Simulation summary

Ti$_{2}$Ge$_{5}$C$_{7}$ [R3m], in the Ti$_{2}$Si$_{5}$C$_{7}$ lattice; hybrid DFT (HSE06); calculated bandgap 1.52 eV